crystal & space group & case & method & result \\
\hline
ilmenite-type KSbO$_3$ & - & (11$\bar{2}$0) slab, 8.2 Å film & GGA-PBE & calculated band-gap energy 2.19 eV \\
PbSnO2 & I-4m2 & neutral O vacancy (site 3 of 4), 32-atom cell & rVV10 & average outward displacement of the defect's nearest neighbors 0.154 angstrom; displacement d$_{max}$ of the most displaced host atom 0.310 angstrom \\